We ran revPBE on a two-dimensional (2D) nanosheet of Pt3Te2 (remark: doubtful) and found that its density of states within about 0.2 eV of the Fermi energy is 0.349 states/eV per atom.

We ran PBE on strontium diazenide (SrN2) (#139) and found that its density of states within about 0.2 eV of the Fermi energy is 0.525 states/eV per atom and its Fermi velocity averaged over the Fermi surface is 5.017 10⁵ m/s.

When Au4NBr (I-4m2) (on the lattice of Au4NCl) is calculated with r²SCAN, the density of states within about 0.2 eV of the Fermi energy is 0.147 states/eV per atom.

When AlGaN4P2 (#25) is calculated with LDA, the density of states within about 0.2 eV of the Fermi energy is 0.128 states/eV per atom.

We ran PBEsol on NbW3CN3 (Cm) and found that its density of states within about 0.2 eV of the Fermi energy is 0.500 states/eV per atom.

We ran PBE on CHfNW (#31) (same cell size and shape as NbWCN) and found that its density of states within about 0.2 eV of the Fermi energy is 0.614 states/eV per atom.

When Cl2MoP2Ta (#187) (at 2 GPa) is calculated with r2SCAN+rVV10, the density of states within about 0.2 eV of the Fermi energy is 0.624 states/eV per atom.

When a two-dimensional (2D) nanosheet of SSe3SnTi is calculated with WC+SOC, the density of states within about 0.2 eV of the Fermi energy is 0.221 states/eV per atom.

When IrRuSi4 (#166) is calculated with r2SCAN+rVV10, the density of states within about 0.2 eV of the Fermi energy is 0.515 states/eV per atom.

When Fe2PdPt (#65) is calculated with LDA, the density of states within about 0.2 eV of the Fermi energy is 0.672 states/eV per atom, the Fermi velocity averaged over the Fermi surface is 4.263 10⁵ m/s, the spin polarization around the Fermi energy is -43.96 % and the largest local spin magnetic moment μ_spin is 2.863 μ_B.

When a two-dimensional (2D) nanosheet of tantalum diselenide (TaSe2) (uniaxial Δa/a0 = +0.75%, with a the shortest lattice vector) is calculated with PBEsol, the density of states within about 0.2 eV of the Fermi energy is 0.788 states/eV per atom, the E_strain is 0.544 meV per atom and the uniaxial stress (tension positive) is 0.671 N/m.

We ran rev-vdW-DF2 on PtCo3Ge2Si2 (Pm) (at 3 GPa) (remark: doubtful: the average over energy may be far from the value at the Fermi level itself, and can even change the other way) and found that its density of states within about 0.2 eV of the Fermi energy is 0.451 states/eV per atom.

We ran PBE on zinc-blende NbN (F-43m) and found that its density of states within about 0.2 eV of the Fermi energy is 0.694 states/eV per atom, its Fermi velocity averaged over the Fermi surface is 3.738 10⁵ m/s and its relative energy E_rel (reference: P63/mmc structure) is 399.8 meV per atom.

When CaF2-type nickel disilicide (at 12 GPa) is calculated with r²SCAN, the density of states within about 0.2 eV of the Fermi energy is 0.258 states/eV per atom and the Fermi velocity averaged over the Fermi surface is 6.381 10⁵ m/s.

When CoCuAl5 (Cm) (+1% biaxial strain in the (010) plane, other dimensions held) is calculated with PBEsol, the density of states within about 0.2 eV of the Fermi energy is 0.451 states/eV per atom, the E_strain is 1.649 meV per atom and the avg. in-plane stress (+ = tension) is 2.148 GPa.

When a two-dimensional (2D) nanosheet of ReS4W is calculated with PBE, the density of states within about 0.2 eV of the Fermi energy is 0.529 states/eV per atom.